Relaxed structures from a DFT study of interstitial H at the Ga core of the perfect 60° dislocation in GaAs (F-43m)

They can include metastable forms and reference structures, such as a clean host or a free molecule. Learned potentials proposed many of the starting structures, and made any amorphous part.

The defect in the perfect supercell (As288Ga288H, charge -1), relaxed in r2SCAN:
577
Lattice="20.8284 -19.6372 0 20.8284 19.6372 0 0 0 16.0337" pbc="T T T"
As 20.835 -17.178 0.003
As 23.144 -13.91 -0.001
Ga 18.511 -13.081 0
As 11.568 -10.624 0
As 25.456 -10.639 -0.001
Ga 13.885 -9.813 0
Ga 20.829 -9.813 -0.001
Ga 27.769 -9.823 -0.002
As 13.884 -7.358 -0.001
As 20.83 -7.359 -0.001
As 27.77 -7.369 -0.001
Ga 30.084 -6.553 0
Ga 9.253 -6.541 0
Ga 16.199 -6.543 0
Ga 23.145 -6.544 -0.001
As 9.253 -4.087 0
As 16.2 -4.089 0
As 23.146 -4.091 -0.001
As 30.089 -4.099 0
Ga 4.622 -3.274 0
Ga 11.568 -3.272 0
Ga 18.515 -3.274 0
Ga 25.462 -3.273 0
Ga 32.411 -3.296 0.012
As 4.623 -0.82 0
As 11.569 -0.818 0
As 18.515 -0.821 0
As 25.462 -0.819 0
As 32.404 -0.838 0.001
As 39.338 -0.839 0.002
Ga 6.936 -0.001 0
Ga 13.884 -0.003 0
Ga 20.831 -0.005 0
Ga 27.778 -0.001 0.002
Ga 41.644 -0.003 -0.001
As 20.831 2.448 0
As 6.939 2.453 0
As 13.885 2.45 0
As 27.777 2.454 0
Ga 9.253 3.268 -0.001
Ga 16.2 3.266 0
Ga 23.146 3.268 0
Ga 30.097 3.268 0.001
Ga 37.013 3.271 0.024
As 9.254 5.721 -0.001
As 16.201 5.718 -0.001
As 23.145 5.723 0
As 30.09 5.727 0
Ga 11.569 6.536 -0.001
Ga 18.517 6.534 -0.001
Ga 25.46 6.542 0
Ga 32.401 6.559 0.001
As 11.568 8.986 -0.001
As 25.457 8.998 0
Ga 20.828 9.811 -0.001
Ga 27.771 9.818 0
As 13.886 12.248 -0.001
As 20.827 12.265 -0.001
As 27.769 12.273 0
Ga 23.138 13.089 0
As 23.137 15.543 0
Ga 18.498 16.34 0
Ga 19.713 -16.288 2.004
As 26.607 -13.917 2.004
As 19.703 -13.849 2.004
Ga 15.043 -13.085 2.004
Ga 22.008 -13.059 2.004
As 28.917 -10.654 2.004
As 15.042 -10.629 2.004
As 21.999 -10.611 2.004
Ga 10.412 -9.809 2.004
Ga 17.356 -9.814 2.004
Ga 24.31 -9.805 2.004
As 10.411 -7.355 2.004
As 17.357 -7.359 2.004
As 24.307 -7.355 2.004
As 31.221 -7.402 2.004
Ga 33.532 -6.598 2.004
Ga 12.727 -6.542 2.004
Ga 19.672 -6.544 2.004
Ga 26.62 -6.541 2.004
As 33.54 -4.172 2.004
As 5.781 -4.092 2.004
As 12.726 -4.088 2.004
As 19.673 -4.09 2.004
As 26.62 -4.089 2.004
Ga 35.872 -3.44 2.004
Ga 8.094 -3.271 2.004
Ga 15.042 -3.273 2.004
Ga 21.988 -3.275 2.004
Ga 28.937 -3.272 2.004
H 35.873 -1.902 2.007
As 1.149 -0.821 2.004
As 8.096 -0.818 2.004
As 15.042 -0.819 2.004
As 21.989 -0.821 2.004
As 28.939 -0.817 2.004
Ga 3.461 -0.003 2.004
Ga 10.41 -0.002 2.004
Ga 17.358 -0.004 2.004
Ga 24.304 -0.003 2.004
Ga 31.26 -0.001 2.004
Ga 38.233 0.051 2.004
As 35.872 0.356 2.004
As 17.358 2.449 2.004
As 3.467 2.452 2.004
As 10.412 2.451 2.004
As 24.304 2.452 2.004
As 31.259 2.457 2.004
As 38.27 2.527 2.004
Ga 5.778 3.267 2.004
Ga 12.726 3.267 2.004
Ga 19.674 3.265 2.004
Ga 26.62 3.27 2.004
Ga 33.587 3.273 2.004
As 12.727 5.72 2.004
As 19.674 5.717 2.004
As 26.617 5.725 2.004
As 33.555 5.737 2.004
Ga 8.091 6.533 2.004
Ga 15.043 6.536 2.004
Ga 21.988 6.54 2.004
Ga 28.934 6.544 2.004
As 15.043 8.986 2.004
As 21.986 8.994 2.004
As 28.929 9.001 2.004
Ga 10.401 9.791 2.004
Ga 17.36 9.8 2.004
Ga 24.299 9.816 2.004
As 17.358 12.246 2.004
As 24.297 12.271 2.004
Ga 19.666 13.08 2.004
Ga 26.61 13.091 2.004
As 19.666 15.533 2.004
Ga 21.976 16.361 2.004
As 20.835 -17.178 4.005
Ga 23.142 -16.369 4.014
As 16.2 -13.901 4.01
As 23.144 -13.91 4.009
Ga 18.511 -13.081 4.008
Ga 25.454 -13.094 4.01
As 11.568 -10.624 4.008
As 18.515 -10.626 4.01
As 25.456 -10.639 4.009
Ga 13.885 -9.813 4.008
Ga 20.829 -9.813 4.009
Ga 27.769 -9.823 4.009
As 13.884 -7.358 4.008
As 20.83 -7.359 4.009
As 27.77 -7.369 4.009
Ga 30.084 -6.553 4.008
Ga 9.253 -6.541 4.008
Ga 16.199 -6.543 4.008
Ga 23.145 -6.544 4.009
As 37.037 -4.174 4.024
As 9.253 -4.087 4.008
As 16.2 -4.089 4.008
As 23.146 -4.091 4.008
As 30.089 -4.099 4.008
Ga 4.622 -3.274 4.008
Ga 11.568 -3.272 4.008
Ga 18.515 -3.274 4.008
Ga 25.462 -3.273 4.008
Ga 32.411 -3.296 3.996
As 4.623 -0.82 4.008
As 11.569 -0.818 4.008
As 18.515 -0.821 4.008
As 25.462 -0.819 4.008
As 32.404 -0.838 4.007
As 39.338 -0.839 4.006
Ga 6.936 -0.001 4.008
Ga 13.884 -0.003 4.008
Ga 20.831 -0.005 4.008
Ga 27.779 -0.001 4.006
Ga 41.644 -0.003 4.009
Ga 34.691 0.052 4.049
As 20.831 2.448 4.008
As 6.939 2.453 4.008
As 13.885 2.45 4.008
As 27.777 2.454 4.008
Ga 9.253 3.268 4.008
Ga 16.2 3.266 4.008
Ga 23.146 3.268 4.008
Ga 30.097 3.268 4.007
Ga 37.014 3.271 3.983
As 9.254 5.721 4.008
As 16.201 5.718 4.009
As 23.145 5.723 4.008
As 30.089 5.727 4.008
Ga 11.569 6.536 4.009
Ga 18.517 6.534 4.009
Ga 25.46 6.542 4.008
Ga 32.401 6.559 4.006
As 11.568 8.986 4.009
As 18.517 8.984 4.01
As 25.457 8.998 4.008
Ga 13.885 9.801 4.011
Ga 20.828 9.811 4.009
Ga 27.771 9.818 4.008
As 13.886 12.248 4.009
As 20.827 12.265 4.009
As 27.769 12.273 4.008
Ga 16.214 13.038 4.031
Ga 23.138 13.089 4.008
As 23.137 15.543 4.008
Ga 18.498 16.34 4.008
As 34.671 2.528 4.081
Ga 19.663 -16.37 6.005
As 19.667 -13.911 6.01
As 26.614 -13.912 6.014
Ga 15.042 -13.08 6.011
Ga 21.98 -13.094 6.011
As 15.042 -10.625 6.015
As 21.984 -10.638 6.013
As 28.928 -10.641 6.013
Ga 10.412 -9.81 6.012
Ga 17.356 -9.811 6.014
Ga 24.298 -9.821 6.013
As 10.41 -7.356 6.012
As 17.357 -7.357 6.014
As 24.3 -7.366 6.013
As 31.244 -7.371 6.012
Ga 33.561 -6.556 6.01
Ga 12.726 -6.542 6.012
Ga 19.672 -6.544 6.013
Ga 26.615 -6.547 6.013
As 5.782 -4.091 6.012
As 12.726 -4.088 6.012
As 19.673 -4.09 6.013
As 26.618 -4.093 6.013
As 33.56 -4.103 6.011
Ga 8.094 -3.269 6.011
Ga 15.042 -3.273 6.013
Ga 21.988 -3.275 6.013
Ga 28.934 -3.273 6.01
Ga 35.88 -3.297 5.999
As 1.155 -0.817 6.012
As 8.096 -0.816 6.012
As 15.042 -0.82 6.012
As 21.989 -0.822 6.012
As 28.931 -0.817 6.013
As 35.871 -0.839 6.007
Ga 3.467 -0.002 6.014
Ga 10.41 -0.001 6.012
Ga 17.357 -0.004 6.012
Ga 24.304 -0.003 6.012
Ga 31.25 -0.002 6.005
Ga 38.178 -0.003 6.002
As 17.358 2.449 6.012
As 3.475 2.453 6.016
As 10.412 2.452 6.013
As 24.302 2.451 6.012
As 31.241 2.46 6.021
As 38.177 2.455 6
Ga 5.785 3.271 6.015
Ga 12.727 3.267 6.013
Ga 19.673 3.264 6.012
Ga 26.618 3.27 6.011
Ga 33.535 3.35 6.047
As 12.728 5.72 6.013
As 19.674 5.717 6.013
As 26.617 5.725 6.012
As 33.539 5.79 6.039
Ga 8.099 6.543 6.013
Ga 15.043 6.535 6.014
Ga 21.987 6.54 6.012
Ga 28.933 6.544 6.012
As 15.045 8.985 6.015
As 21.987 8.993 6.012
As 28.928 9.001 6.012
Ga 10.415 9.813 6.012
Ga 17.365 9.789 6.024
Ga 24.3 9.816 6.012
As 17.369 12.233 6.031
As 24.298 12.271 6.012
Ga 19.672 13.082 6.016
Ga 26.611 13.091 6.011
As 19.669 15.537 6.013
Ga 21.979 16.364 6.013
As 20.823 -17.183 8.014
Ga 23.137 -16.368 8.016
As 16.195 -13.911 8.015
As 23.14 -13.912 8.016
Ga 18.509 -13.095 8.014
Ga 25.453 -13.094 8.017
As 11.561 -10.607 8.027
As 18.512 -10.637 8.016
As 25.456 -10.639 8.017
Ga 13.883 -9.812 8.019
Ga 20.825 -9.821 8.017
Ga 27.771 -9.821 8.017
As 13.883 -7.357 8.018
As 20.828 -7.366 8.017
As 27.773 -7.366 8.017
Ga 9.251 -6.535 8.013
Ga 16.198 -6.543 8.018
Ga 23.142 -6.548 8.017
Ga 30.089 -6.547 8.016
As 9.252 -4.083 8.015
As 16.199 -4.089 8.017
As 23.144 -4.094 8.017
As 30.089 -4.093 8.016
As 37.029 -4.1 8.017
Ga 4.625 -3.274 8.017
Ga 11.568 -3.271 8.016
Ga 18.515 -3.275 8.017
Ga 25.46 -3.276 8.017
Ga 32.406 -3.275 8.013
As 4.627 -0.819 8.018
As 11.57 -0.817 8.016
As 18.515 -0.821 8.017
As 25.458 -0.821 8.017
As 32.403 -0.82 8.014
As 39.337 -0.819 8.012
Ga 6.939 0 8.017
Ga 13.884 -0.002 8.017
Ga 20.831 -0.007 8.016
Ga 27.774 -0.003 8.017
Ga 34.721 -0.003 8.008
Ga 41.65 -0.002 8.015
As 20.83 2.446 8.015
As 6.943 2.454 8.019
As 13.886 2.451 8.017
As 27.766 2.453 8.02
As 34.706 2.46 8.015
Ga 9.256 3.271 8.018
Ga 16.201 3.265 8.017
Ga 23.144 3.267 8.015
Ga 30.081 3.269 8.018
Ga 37.023 3.267 8.01
As 9.257 5.725 8.017
As 16.203 5.717 8.018
As 23.145 5.722 8.015
As 30.083 5.729 8.02
Ga 11.572 6.542 8.017
Ga 18.52 6.529 8.021
Ga 25.458 6.543 8.015
Ga 32.388 6.581 8.036
As 11.573 8.995 8.017
As 18.522 8.978 8.024
As 25.457 8.998 8.015
Ga 13.889 9.812 8.017
Ga 20.832 9.811 8.018
Ga 27.77 9.819 8.015
As 13.889 12.265 8.017
As 20.831 12.265 8.019
As 27.769 12.274 8.015
Ga 16.205 13.082 8.018
Ga 23.142 13.089 8.017
As 23.14 15.544 8.016
Ga 18.512 16.362 8.015
Ga 19.665 -16.368 10.021
As 19.667 -13.911 10.021
As 26.612 -13.911 10.021
Ga 15.039 -13.093 10.021
Ga 21.981 -13.095 10.021
As 15.04 -10.635 10.021
As 21.984 -10.639 10.021
As 28.929 -10.639 10.021
Ga 10.401 -9.788 10.021
Ga 17.354 -9.82 10.021
Ga 24.298 -9.821 10.021
As 17.355 -7.364 10.021
As 24.301 -7.366 10.021
As 31.245 -7.367 10.021
As 10.405 -7.34 10.021
Ga 12.725 -6.539 10.021
Ga 19.67 -6.548 10.021
Ga 26.616 -6.548 10.021
Ga 33.561 -6.548 10.021
As 5.783 -4.091 10.021
As 12.726 -4.086 10.021
As 19.672 -4.094 10.021
As 26.617 -4.093 10.021
As 33.56 -4.094 10.021
Ga 8.096 -3.27 10.021
Ga 15.041 -3.271 10.021
Ga 21.987 -3.277 10.021
Ga 28.934 -3.274 10.021
Ga 35.876 -3.272 10.021
As 1.153 -0.819 10.021
As 8.098 -0.817 10.021
As 15.042 -0.819 10.021
As 21.986 -0.824 10.021
As 28.932 -0.82 10.021
As 35.869 -0.815 10.021
Ga 3.466 -0.002 10.021
Ga 10.412 -0.001 10.021
Ga 17.358 -0.005 10.021
Ga 24.3 -0.005 10.021
Ga 31.25 -0.001 10.021
Ga 38.185 -0.002 10.021
As 17.359 2.448 10.021
As 24.295 2.45 10.021
As 3.468 2.453 10.021
As 10.415 2.453 10.021
As 31.243 2.455 10.021
As 38.18 2.454 10.021
Ga 5.781 3.272 10.021
Ga 12.729 3.27 10.021
Ga 19.676 3.26 10.021
Ga 26.608 3.27 10.021
Ga 33.563 3.268 10.021
As 12.73 5.723 10.021
As 19.678 5.71 10.021
As 26.611 5.726 10.021
As 33.551 5.732 10.021
Ga 8.098 6.544 10.021
Ga 15.045 6.539 10.021
Ga 21.99 6.538 10.021
Ga 28.925 6.546 10.021
As 15.046 8.992 10.021
As 21.99 8.992 10.021
As 28.925 9.004 10.021
Ga 10.416 9.816 10.021
Ga 17.361 9.808 10.021
Ga 24.302 9.816 10.021
As 17.361 12.261 10.021
As 24.301 12.27 10.021
Ga 19.672 13.088 10.021
Ga 26.613 13.091 10.021
As 19.669 15.543 10.021
Ga 21.982 16.363 10.021
As 20.823 -17.183 12.027
Ga 23.137 -16.368 12.025
As 16.195 -13.911 12.027
As 23.14 -13.912 12.025
Ga 18.509 -13.095 12.027
Ga 25.453 -13.094 12.025
As 11.561 -10.607 12.014
As 18.512 -10.637 12.025
As 25.456 -10.639 12.025
Ga 13.883 -9.812 12.023
Ga 20.825 -9.821 12.025
Ga 27.771 -9.821 12.025
As 13.883 -7.357 12.024
As 20.828 -7.366 12.025
As 27.773 -7.366 12.025
Ga 9.251 -6.535 12.028
Ga 16.198 -6.543 12.024
Ga 23.142 -6.548 12.025
Ga 30.089 -6.547 12.026
As 9.252 -4.083 12.027
As 16.199 -4.089 12.024
As 23.144 -4.094 12.025
As 30.089 -4.093 12.026
As 37.029 -4.1 12.025
Ga 4.625 -3.274 12.025
Ga 11.568 -3.271 12.026
Ga 18.515 -3.275 12.025
Ga 25.459 -3.276 12.025
Ga 32.406 -3.275 12.028
As 4.627 -0.819 12.024
As 11.57 -0.817 12.025
As 18.515 -0.821 12.025
As 25.458 -0.821 12.024
As 32.403 -0.82 12.027
As 39.337 -0.819 12.03
Ga 6.939 0 12.024
Ga 13.884 -0.002 12.025
Ga 20.831 -0.007 12.026
Ga 27.773 -0.003 12.024
Ga 34.721 -0.003 12.034
Ga 41.65 -0.002 12.026
As 20.831 2.446 12.027
As 6.943 2.454 12.023
As 13.886 2.451 12.025
As 27.766 2.453 12.021
As 34.706 2.46 12.026
Ga 9.257 3.271 12.024
Ga 16.201 3.265 12.024
Ga 23.144 3.267 12.027
Ga 30.081 3.269 12.024
Ga 37.023 3.267 12.031
As 9.257 5.725 12.024
As 16.203 5.717 12.024
As 23.145 5.722 12.026
As 30.083 5.729 12.022
Ga 11.572 6.542 12.024
Ga 18.52 6.529 12.021
Ga 25.458 6.543 12.027
Ga 32.388 6.581 12.006
As 11.573 8.995 12.025
As 18.522 8.978 12.017
As 25.457 8.998 12.026
Ga 13.889 9.812 12.024
Ga 20.832 9.811 12.024
Ga 27.77 9.819 12.026
As 13.889 12.265 12.025
As 20.831 12.265 12.023
As 27.769 12.274 12.026
Ga 16.205 13.082 12.023
Ga 23.142 13.089 12.024
As 23.14 15.544 12.025
Ga 18.512 16.362 12.026
Ga 19.663 -16.37 14.036
As 19.667 -13.911 14.032
As 26.614 -13.912 14.028
Ga 15.042 -13.08 14.03
Ga 21.98 -13.094 14.031
As 15.042 -10.625 14.027
As 21.984 -10.638 14.029
As 28.928 -10.641 14.028
Ga 10.412 -9.81 14.029
Ga 17.356 -9.811 14.028
Ga 24.298 -9.821 14.029
As 10.41 -7.356 14.03
As 17.357 -7.357 14.028
As 24.3 -7.366 14.029
As 31.244 -7.371 14.03
Ga 33.561 -6.556 14.032
Ga 12.726 -6.542 14.029
Ga 19.672 -6.544 14.028
Ga 26.615 -6.547 14.029
As 5.782 -4.091 14.03
As 12.726 -4.088 14.029
As 19.673 -4.09 14.029
As 26.617 -4.093 14.029
As 33.56 -4.103 14.031
Ga 8.094 -3.269 14.031
Ga 15.042 -3.273 14.029
Ga 21.988 -3.275 14.029
Ga 28.934 -3.273 14.032
Ga 35.88 -3.297 14.042
As 1.155 -0.818 14.03
As 8.096 -0.816 14.03
As 15.042 -0.82 14.029
As 21.989 -0.822 14.03
As 28.931 -0.817 14.028
As 35.871 -0.839 14.034
Ga 3.467 -0.002 14.028
Ga 10.41 -0.001 14.029
Ga 17.357 -0.004 14.029
Ga 24.304 -0.003 14.03
Ga 31.25 -0.003 14.036
Ga 38.178 -0.003 14.04
As 17.358 2.449 14.03
As 3.475 2.453 14.025
As 10.412 2.452 14.029
As 24.302 2.451 14.03
As 31.241 2.46 14.02
As 38.177 2.455 14.042
Ga 5.785 3.271 14.027
Ga 12.727 3.267 14.029
Ga 19.673 3.264 14.03
Ga 26.618 3.27 14.031
Ga 33.535 3.35 13.995
As 12.728 5.72 14.028
As 19.674 5.717 14.029
As 26.617 5.725 14.03
As 33.539 5.79 14.003
Ga 8.099 6.543 14.028
Ga 15.043 6.535 14.027
Ga 21.988 6.54 14.03
Ga 28.933 6.544 14.03
As 15.045 8.985 14.026
As 21.987 8.994 14.029
As 28.928 9.001 14.03
Ga 10.415 9.813 14.029
Ga 17.365 9.79 14.018
Ga 24.3 9.816 14.03
As 17.369 12.233 14.011
As 24.298 12.271 14.03
Ga 19.672 13.082 14.026
Ga 26.611 13.091 14.03
As 19.669 15.537 14.029
Ga 21.979 16.363 14.029
Ga 23.143 -16.369 16.028
As 16.2 -13.902 16.032
Ga 25.454 -13.094 16.031
As 18.514 -10.626 16.031
As 37.037 -4.173 16.017
Ga 34.691 0.052 15.992
As 34.671 2.528 15.961
As 18.517 8.984 16.031
Ga 13.885 9.801 16.031
Ga 16.213 13.038 16.011
